First-principles data

According to G0W0@r2SCAN, before the exciton, ordered In0.75Al0.25N in Cm has a calculated Eg (G0W0, no excitonic correction) of 1.52 eV.

At the G0W0@r2SCAN, before the exciton level, PKU-5 (Al4B6O15) shows a calculated Eg (G0W0, no excitonic correction) of 9.35 eV.

According to G0W0@r2SCAN, before the exciton, YBO3 (yttrium borate) in Pnma has a calculated Eg (G0W0, no excitonic correction) of 7.68 eV.

At the G0W0@r2SCAN, before the exciton level, scheelite SrWO4 in I41/a shows a calculated Eg (G0W0, no excitonic correction) of 7.08 eV.